Computed values

Formula, Space group, Case, Functional, Remark, Result
hexagonal WB4, P63/mmc, "temperature: 600, bands: hse06, doping: 20", "Boltzmann transport with scattering in proportion to the density of states (r2SCAN's bands fitted to HSE06's, with spin-orbit coupling)", -, "n-type Seebeck coefficient S (n = 10²⁰ cm⁻³, T = 600 K, scattering rate ∝ DOS) -35 μV K⁻¹; p-type Seebeck coefficient S (10²⁰ cm⁻³, 600 K, DOS-proportional scattering) -30 μV K⁻¹"
Cs2SnGe, I-4c2, temperature: 300, r2SCAN, -, "phonon thermal conductivity κph in the direction where it is highest, from the Boltzmann equation with r2SCAN at room temperature 0.21 W/(m K); isotropic average of the lattice thermal conductivity tensor at room temperature without isotopic disorder (phonon Boltzmann equation, r2SCAN meta-GGA) 0.20 W/(m K); four-phonon contribution to the total scattering rate of heat-carrying phonons at room temperature (BTE, r2SCAN) 16.4 %; mean free path above which phonons carry half of the heat at room temperature (Boltzmann transport, r²SCAN) 9.6 nm; r2SCAN-BTE κl ∥ a at room temperature 0.21 W/(m K); lattice thermal cond. κ_latt ∥ b (T = 300 K, r2SCAN, Boltzmann eq.) 0.21 W/(m K)"
orthorhombic Ga3Zn5Ba2, Amm2, -, r2SCAN, -, formation energy per atom -0.35 eV per atom
monoclinic MoEr2O6, P2/c, -, HSE06, 4f levels left out, theoretical minimum vertical gap between the valence and conduction bands 3.85 eV
orthorhombic ZnCdSb2, Pca21, -, r2SCAN+rVV10, -, ρ 6.63 g/cm³; ΔE vs. competing phases 2 meV per atom; E_coh 2.20 eV per atom
tetragonal GaCuSi2As4, I-4, -, r2SCAN, -, incompressibility 81 GPa
Fe3Ge2O8, Pnnm, -, r2SCAN+U, -, rigidity modulus 47 GPa; modulus of elasticity in tension 119 GPa
rhombohedral SnIn3Pt4Zr4Li3, R3m, -, r2SCAN+rVV10, -, formation energy per atom -0.91 eV per atom